DFT results

amorphous mixed oxide of indium, gallium and zinc in the atomic proportions 3:2:1, O atom (bonded to 1 In, 1 Ga and 1 Zn at 1.82 to 2.31 Å), melt-quench model no. 5, without defects
functional: r²SCAN with semicore states
remark: such values missed their lab check; a learned potential made the glass
¹⁷O NMR quadrupolar coupling parameter C_Q: 4.07 MHz

amorphous indium-zinc oxide (1:3 In:Zn), O atom (bonded to 4 Zn at 1.91 to 2.02 Å), melt-quench model no. 5, without defects
functional: r²SCAN with semicore states
remark: such values missed their lab check; a learned potential made the glass
¹⁷O NMR quadrupolar coupling parameter C_Q: -1.76 MHz

amorphous In-Zn oxide (In:Zn = 5:1), O atom (bonded to 3 In and 1 Zn; 3.39 Å from the defect) at an O vacancy (charge 0; the missing O was bonded to 3 In; nearest metals In at 1.6 Å, In at 1.7 Å, In at 2.0 Å and In at 3.8 Å)
functional: HSE06 on r²SCAN geometries
remark: such values missed their lab check; a learned potential made the glass; the sign means little, as η is near 1
¹⁷O NMR quadrupolar coupling parameter C_Q: 2.81 MHz

amorphous In-Ga-Zn oxide (In:Ga:Zn = 1:1:2), O atom (bonded to 2 In and 1 Ga; 3.33 Å from the defect) at interstitial H (charge -1; as H on metal; nearest metals Zn at 1.7 Å, Zn at 1.8 Å, Zn at 2.8 Å, Zn at 3.0 Å and In at 3.0 Å)
functional: LAK on r²SCAN geometries
remark: such values missed their lab check; a learned potential made the glass; usually not the lowest form at this charge
¹⁷O NMR quadrupolar coupling parameter C_Q: 4.05 MHz

amorphous gallium-zinc oxide (1:1 Ga:Zn), O atom (bonded to 1 Ga and 2 Zn; 2.90 Å from the defect) at an O vacancy holding one H (charge -1; as H on metal; the missing O was bonded to 2 Ga and 1 Zn; nearest metals Zn at 1.7 Å, Ga at 1.7 Å, Ga at 2.1 Å, Zn at 3.4 Å and Ga at 3.5 Å)
functional: LAK on r²SCAN geometries
remark: such values missed their lab check; a learned potential made the glass; metals trap two of the electrons
¹⁷O NMR quadrupolar coupling parameter C_Q: 4.64 MHz

amorphous In-Ga-Zn oxide (In:Ga:Zn = 1:3:6), O atom (bonded to 2 In and 2 Zn; 2.53 Å from the defect) at an O vacancy (charge +2; the missing O was bonded to 1 In, 1 Ga and 2 Zn; nearest metals Ga at 2.2 Å, Zn at 2.2 Å, Zn at 2.3 Å, In at 2.5 Å and Zn at 2.9 Å)
functional: LAK on r²SCAN geometries
remark: such values missed their lab check; a learned potential made the glass
¹⁷O NMR quadrupolar coupling parameter C_Q: 5.07 MHz

a-In$_{2}$O$_{3}$, O atom (bonded to 4 In at 2.13 to 2.24 Å), melt-quench model no. 6, without defects
functional: r²SCAN with semicore states
remark: such values missed their lab check; a learned potential made the glass
¹⁷O NMR quadrupolar coupling parameter C_Q: -3.04 MHz

amorphous Ga-Zn oxide (Ga:Zn = 2:1), O atom (bonded to 2 Ga and 1 Zn; 3.66 Å from the defect) at an O vacancy (charge 0; the missing O was bonded to 2 Ga and 1 Zn; nearest metals Zn at 1.3 Å, Ga at 1.6 Å, Ga at 2.8 Å, Ga at 3.2 Å and Ga at 3.5 Å)
functional: HSE06 on r²SCAN geometries
remark: such values missed their lab check; a learned potential made the glass; includes a lasting rearrangement of the glass
¹⁷O NMR quadrupolar coupling parameter C_Q: 5.61 MHz